Fe4Al2GeSi (space group P4/mmm), double counting: fixed, bands: r2scan, kelvin: 600 by r²SCAN+DMFT at 600 K with a fixed double counting, paramagnetic → paramagnetic DMFT band gap 0.0 eV, mass enhancement m*/m from DFT+DMFT 1.36, DMFT electronic specific heat coefficient per formula unit 21.5 mJ/(mol K²), largest dynamically screened local magnetic moment along a single axis in the paramagnetic phase (DMFT) 0.18 μB, largest single-axis instantaneous local moment from dynamical mean-field theory 1.56 μB
cobalt telluride CoTe (space group P6₃/mmc), double counting: fixed, kelvin: 600 by PBEsol+DMFT at 600 K with a fixed double counting, paramagnetic → paramagnetic DMFT band gap 0.0 eV, mass enhancement m*/m from DFT+DMFT 2.30, DMFT electronic specific heat coefficient per formula unit 10.0 mJ/(mol K²), largest dynamically screened local magnetic moment along a single axis in the paramagnetic phase (DMFT) 0.70 μB, largest single-axis instantaneous local moment from dynamical mean-field theory 1.51 μB
Hf₄VC₃S₂ (space group P3̄m1), j: 0.45, double counting: fixed, bands: r2scan, kelvin: 600 by r²SCAN+DMFT at 600 K with J = 0.45 eV and a fixed double counting, paramagnetic → paramagnetic DMFT band gap 0.0 eV, mass enhancement m*/m from DFT+DMFT 1.37, DMFT electronic specific heat coefficient per formula unit 10.5 mJ/(mol K²), largest dynamically screened local magnetic moment along a single axis in the paramagnetic phase (DMFT) 0.57 μB, largest single-axis instantaneous local moment from dynamical mean-field theory 1.84 μB
Ti₇FeC₆N₂ (space group Fm3̄m), double counting: fixed, bands: r2scan, kelvin: 600 by r²SCAN+DMFT at 600 K with a fixed double counting, paramagnetic → paramagnetic DMFT band gap 0.0 eV, mass enhancement m*/m from DFT+DMFT 1.18, DMFT electronic specific heat coefficient per formula unit 6.3 mJ/(mol K²), largest dynamically screened local magnetic moment along a single axis in the paramagnetic phase (DMFT) 0.23 μB, largest single-axis instantaneous local moment from dynamical mean-field theory 1.65 μB